Simulation summary

## amorphous germanium-silicon-arsenic-selenium (17 at.% Ge, 15 at.% Si, 8 at.% As and 60 at.% Se)
r²SCAN+rVV10 results
remark: a learned potential made the glass
harmonic heat capacity (500 K): 0.345 J/(g K)
harmonic heat capacity (600 K): 0.349 J/(g K)

## amorphous indium-antimony-selenium-sulfur (9 at.% In, 27 at.% Sb, 54 at.% Se and 10 at.% S)
r²SCAN+rVV10 results
remark: a learned potential made the glass
harmonic heat capacity (500 K): 0.276 J/(g K)
harmonic heat capacity (600 K): 0.277 J/(g K)

## iron-tantalum-boron metallic glass (64 at.% Fe, 10 at.% Ta and 26 at.% B)
r²SCAN results
remark: a learned potential made the glass
harmonic heat capacity (500 K): 0.412 J/(g K)
harmonic heat capacity (600 K): 0.420 J/(g K)

## amorphous Si/Ti-doped Nb2O5 (15 cation % Si and 7 cation % Ti)
r²SCAN+rVV10 results
remark: a learned potential made the glass; the cells have voids
harmonic heat capacity (500 K): 0.619 J/(g K)
harmonic heat capacity (600 K): 0.645 J/(g K)